RuRh7 in Fm-3m, #225, neutral Ru-on-Rh antisite defect (next to 12 Rh), supercell size: 32 atoms; vdW-DF3-opt1; electronic DOS in a window of about ±0.4 eV centered on the Fermi energy 1.293 states/eV per atom
Sr3Ta4O12 in Im-3, #204, Ca-on-Sr substitution, site fraction 1/6; vdW-DF2; electronic DOS in a window of about ±0.4 eV centered on the Fermi energy 0.173 states/eV per atom
Fe2CoPt9 in P4/mmm, #123, neutral Co vacancy, supercell size: 48 atoms; r2SCAN (remark: not the ground state); electronic DOS in a window of about ±0.4 eV centered on the Fermi energy 0.762 states/eV per atom; spin polarisation of the electronic states near the Fermi level -16.43 %; largest atomic spin magnetic moment 3.578 μB
Ni8N in Fm-3m, #225; HSE06 (remark: doubtful: the cells may be in different spin or electronic states, so their differences needn't come from the stated change); electronic DOS in a window of about ±0.4 eV centered on the Fermi energy 0.407 states/eV per atom; spin polarisation of the electronic states near the Fermi level -68.88 %; largest atomic spin magnetic moment 0.801 μB
YRh2Sn in P6_3/mmc, #194, neutral Y vacancy, supercell size: 32 atoms; PBEsol; electronic DOS in a window of about ±0.4 eV centered on the Fermi energy 0.747 states/eV per atom
Hf6CoZn2 in P-62m, #189; r2SCAN; electronic DOS in a window of about ±0.4 eV centered on the Fermi energy 1.067 states/eV per atom
Sr2Zn3InAl4 in C222, #21, Ni-on-Zn substitution (4-fold site), site fraction 1/9; PBEsol; electronic DOS in a window of about ±0.4 eV centered on the Fermi energy 0.359 states/eV per atom
Pt2In3 in P-3m1, #164, Zr-on-In substitution (6-fold site), site fraction 1/18; PBEsol; electronic DOS in a window of about ±0.4 eV centered on the Fermi energy 0.287 states/eV per atom
CaLa2Zn3 in P4/mmm, #123, Li-on-Zn substitution (next to 4 Ca and 4 La), site fraction 1/12; TASK; electronic DOS in a window of about ±0.4 eV centered on the Fermi energy 0.667 states/eV per atom
SmBi2O4Cl in P4/mmm, #123, Si-on-Bi substitution, site fraction 1/8; r2SCAN; electronic DOS in a window of about ±0.4 eV centered on the Fermi energy 0.253 states/eV per atom; spin polarisation of the electronic states near the Fermi level 89.32 %; net spin magnetisation per cell 20.71 μB; largest atomic spin magnetic moment 5.080 μB
PtIn6 in P4/mmm, #123, Co-on-Pt substitution, site fraction 1/4; LDA; electronic DOS in a window of about ±0.4 eV centered on the Fermi energy 0.492 states/eV per atom
CaAgZn4 in F-43m, Sc substituting for Ca, 1 in 4; WC; electronic DOS in a window of about ±0.4 eV centered on the Fermi energy 0.413 states/eV per atom
La2AsBi in R-3m, #166; HSE06 (remark: doubtful: the average over energy may be far from the value at the Fermi level itself, and can even change the other way); electronic DOS in a window of about ±0.4 eV centered on the Fermi energy 0.110 states/eV per atom
Mg4IrPtSn2 in P-6m2, #187, Ni-on-Ir substitution, site fraction 1/4; HISS; electronic DOS in a window of about ±0.4 eV centered on the Fermi energy 0.177 states/eV per atom
Y8Ge5Sn in I-4, #82; HSE06; electronic DOS in a window of about ±0.4 eV centered on the Fermi energy 0.338 states/eV per atom
CsCl-type CoSi in Pm-3m, #221; r2SCAN+rVV10; electronic DOS in a window of about ±0.4 eV centered on the Fermi energy 0.492 states/eV per atom; spin polarisation of the electronic states near the Fermi level -63.48 %; largest atomic spin magnetic moment 0.968 μB
CoAl3 in P-3m1, #164; HSE06 (remark: doubtful: the run may have ended in a false, metastable or unconverged electronic or spin state); electronic DOS in a window of about ±0.4 eV centered on the Fermi energy 0.334 states/eV per atom; spin polarisation of the electronic states near the Fermi level -10.46 %; largest atomic spin magnetic moment 1.427 μB
TaNbVC2 in R3m; r2SCAN+SOC; electronic DOS in a window of about ±0.4 eV centered on the Fermi energy 0.459 states/eV per atom
La2IrRu2Ni in C2/m, #12; N12; electronic DOS in a window of about ±0.4 eV centered on the Fermi energy 0.876 states/eV per atom; energy of mixing ΔE_mix (reference states: La2Ru3Ni and La2Ir3Ni, both in space group R-3m) -2.699 meV atom⁻¹
Zr3CoPtNiAl3 in P3, #143, neutral Zr vacancy, supercell size: 27 atoms; HSE06; electronic DOS in a window of about ±0.4 eV centered on the Fermi energy 0.448 states/eV per atom
Sc4InC2S in P-6m2; vdW-DF-C09; electronic DOS in a window of about ±0.4 eV centered on the Fermi energy 0.358 states/eV per atom
Na in Im-3m, Bi substituting for Na, 1 in 32; r2SCAN+SOC (remark: doubtful: the k-mesh, or the interpolation on it, may be too coarse); electronic DOS in a window of about ±0.4 eV centered on the Fermi energy 0.466 states/eV per atom
Ti2Mo8Ge3Si3 in P1, #1; PBEsol (remark: doubtful: it relaxed to a cell whose proportions differ from the given one's by over 8%); electronic DOS in a window of about ±0.4 eV centered on the Fermi energy 0.587 states/eV per atom
Zr3TiWSi3 in P-6c2, Sc substituting for Ti, 1 in 4; HSE06; electronic DOS in a window of about ±0.4 eV centered on the Fermi energy 0.446 states/eV per atom